Computed values

compound; symmetry; system; method; remark; result
Cd2PI; P3m1; (11-20) surface, 6.5 Å film; PBE0@PBE; -; ionization energy 6.19 eV
CuBiSeO; P4/nmm; -; TPSS; doubtful: it includes the strain energy of another functional's geometry; heat of formation -0.71 eV/atom
InGa3P4 (indium gallium phosphide); P3m1; (11-20) surface plane, d_slab = 5.9 Å; HSE06@PBE; -; ionization energy 6.02 eV
AlGa5As6 (aluminum gallium arsenide); Cm; -; PBE0; -; "calculated largest gap near EF 2.034 eV; calculated electronic gap between occupied and empty levels 2.034 eV"
zinc-blende SiGe(110) surface; -; 15.9-Å-thick slab passivated with hydrogen; DFT-PBEsol; -; ionization energy 4.36 eV
Mg3ZnF8 (magnesium zinc fluoride); Pmmm; neutral Mg vacancy (site 3 of 3), cell size N_atoms = 36; DFT-r2SCAN; doubtful; total spin moment per cell 2 μB
MnAu2Al; Fm-3m; neutral Au-on-Al antisite, 32-atom cell; DFT-PBE; -; "electronic DOS in a window of about ±0.4 eV centered on the Fermi energy 0.417 states/eV per atom; electron spin polarization in an energy window around EF -27.50 %; total spin moment per cell 31.32 μB; max. atomic spin moment ms 3.809 μB"
Al2CS(11-20) surface; R3m; d_slab = 6.9 Å; DFT-PBEsol; -; E_vac − E_CBM 3.82 eV